When D019 Fe3Ge is calculated with r2SCAN, the energy of the cheapest swap of two unlike atoms is 1.61 eV.

We ran r2SCAN on InGeSe (R-3m, #166) and found that its energy of the cheapest swap of two unlike atoms is 1.20 eV.

When gamma-lithium aluminium oxide is calculated with r2SCAN, the energy of the cheapest swap of two unlike atoms is 1.94 eV.

We ran r2SCAN on Mg2Si2As3P (C2) and found that its energy of the cheapest swap of two unlike atoms is 1.68 eV.

We ran r2SCAN on HgCdOSe (Pca21, #29) and found that its energy of the cheapest swap of two unlike atoms is 0.41 eV.

We ran r2SCAN on Mn2CoAl (F-43m, #216) and found that its energy of the cheapest swap of two unlike atoms is 0.38 eV.

We ran r²SCAN+rVV10 on AgIn2SbTe2 (I-4m2, #119) and found that its energy of the cheapest swap of two unlike atoms is 0.47 eV.

We ran r2SCAN on Mn2VGa (Fm-3m, #225) and found that its energy of the cheapest swap of two unlike atoms is 0.18 eV.

We ran r2SCAN on Mo3Mn3B8 (Pmm2, #25) (elements: metals) and found that its energy of the cheapest swap of two unlike atoms is -0.55 eV.

When DyMnOs (Imma, #74) is calculated with r2SCAN, the energy of the cheapest swap of two unlike atoms is 0.44 eV.

We ran r2SCAN on Fe4CoAl2 (R3m, #160) (elements: metals) and found that its energy of the cheapest swap of two unlike atoms is -0.23 eV.

We ran r2SCAN on Sc2Fe3Os (P63/mmc, #194) and found that its energy of the cheapest swap of two unlike atoms is 0.03 eV.

We ran r2SCAN on MgRh3 (Pm-3m) (elements: metals) and found that its energy of the cheapest swap of two unlike atoms is 0.04 eV.

We ran r2SCAN on Hf2MoTl (P4/mmm) and found that its energy of the cheapest swap of two unlike atoms is 1.47 eV.

We ran r2SCAN on CuAsSe (Pnma) and found that its energy of the cheapest swap of two unlike atoms is 1.51 eV.

When LiBiS2 (R-3m) is calculated with r2SCAN, the energy of the cheapest swap of two unlike atoms is 0.47 eV.

When KGdS2 (R-3m, #166) is calculated with r2SCAN, the energy of the cheapest swap of two unlike atoms is 2.34 eV.

When Ca3Fe4V6O24 (P-1) is calculated with r2SCAN, the energy of the cheapest swap of two unlike atoms is 0.05 eV.

When tetragonal Fe2B (I4/mcm) (elements: metals) is calculated with r2SCAN, the energy of the cheapest swap of two unlike atoms is 3.05 eV.

We ran r²SCAN+rVV10 on CdAl4Sb4S (R3m, #160) and found that its energy of the cheapest swap of two unlike atoms is 0.69 eV.

When inverse spinel diiron nickel tetraoxide (P4122, #91) (elements: metals) is calculated with r²SCAN+U, the energy of the cheapest swap of two unlike atoms is 0.17 eV.

We ran r2SCAN on Hf4CuN2 (P63/mmc) (elements: metals) and found that its energy of the cheapest swap of two unlike atoms is 2.89 eV.

We ran r²SCAN+rVV10 on Bi2Sb2S3 (R-3m, #166) and found that its energy of the cheapest swap of two unlike atoms is 0.44 eV.

We ran r2SCAN on MgPdSn (F-43m, #216) and found that its energy of the cheapest swap of two unlike atoms is 0.69 eV.